Calculated properties

crystal  space group  system  experiment  theory  remark  result
Cu2Sc2SO3  Cm  -  -  optPBE-vdW  -  volume per atom 14.1 Å3/atom
α-PtO2  P-3m1  -  highest zone-centre phonon = 560 cm⁻¹ (α, Eg, highest of Raman-active modes only, Raman scattering)  rVV10  without LO-TO splitting  highest phonon wavenumber at q = 0 (without LO–TO splitting) 536 cm-1
ordered Ba₀.₅Ca₀.₅Mo₂O₄  Amm2  +2.4% uniaxial strain along [001]  -  PBEsol  -  volume per atom 11.7 Å3/atom
WMnCrAl  F-43m  -  -  HSE06  doubtful  frequency of the lowest Γ-point optical mode (negative values denote imaginary frequencies) 167.7 cm-1